Simulation summary

1. SnSi5C6 in P3m1, neutral Si vacancy (site 5 of 5), 36-atom cell: rSCAN (remark: doubtful: the moment doesn't fit the electron count, so bands are partly filled on this k-mesh) net spin moment of the cell 3.747 μB, largest spin moment on one atom 0.449 μB